Simulation summary

[r2SCAN] Co2AlSi2 (P-3m1): lattice constant a = 3.894 Å, lattice constant c = 4.582 Å
[r2SCAN] Cd2Zn2S3Se (Fmm2), Te_S (site 2 of 2), substitution level 1/12: lattice constant a = 8.034 Å, lattice constant b = 8.117 Å, lattice constant c = 11.60 Å, mean distance from the doped site to its 4 nearest neighbours = 2.671 Å, change in volume per atom = 2.346 %
[r2SCAN] BaZnIn (C2/m), (0 1 0) facet, 7.5 Å thin film (remark: doubtful: it includes the strain energy of another functional's geometry): surface energy = 0.60 J/m2
[PBEsol] Ti2NbAl3 (P-3m1): density of states within about 0.2 eV of the Fermi level = 0.656 states/eV per atom
[mBEEF] Ge2O3 (R-3), 2D form, 1-layer slab: electron effective mass = 0.62 m_e
[PBEsol] BeZn3Se4 (R3m): volume = 21.0 Å³/atom
[HSEsol] Y3Se2 (R-3c), (11-20) facet, 13.7 Å thin film (remark: doubtful: it includes the strain energy of another functional's geometry): surface energy = 0.96 J/m2
[PBEsol] Ag4AlGa (Pm): density of states within about 0.4 eV of the Fermi level = 0.288 states/eV per atom, energy of mixing from Ag2Al and Ag2Ga in the Cmmm structure = 1.455 meV/atom
[r2SCAN] VMo (Fd-3m), (110) surface, 17.2 Å film: work function = 4.71 eV
[HSE06] ZrCuSi (Pnma) (remark: doubtful: it includes the strain energy of another functional's geometry): formation energy = -0.72 eV/atom
[HSEsol] Ti4NbCN4 (R-3m), neutral V_Ti (next to 3 C and 3 N), 40-atom supercell: density of states within about 0.4 eV of the Fermi level = 0.260 states/eV per atom
[TASK] In2AlP2As (Cm), neutral Al vacancy (next to 1 As and 3 P), 36-atom cell: net spin moment of the cell = 1 μB, largest spin moment on one atom = 0.160 μB
[MS0] PbSnSe2 (P4/nmm), (100) surface, 6.5 Å film: electron affinity = 4.03 eV
[r2SCAN] IrWO5 (Amm2), neutral V_O (next to 1 Ir and 1 W), pure-element reservoirs, 28-atom supercell: formation energy = 3.68 eV
[r²SCAN+rVV10] Y4Ge2N (I4/mmm): density of states within about 0.2 eV of the Fermi level = 0.690 states/eV per atom
[HSE06] Mg2AgAlS4 (I-42m), Fe_Mg, substitution level 1/16: lattice constant a = 5.716 Å, lattice constant c = 10.77 Å, mean distance from the doped site to its 4 nearest neighbours = 2.389 Å, change in volume per atom = -0.295 %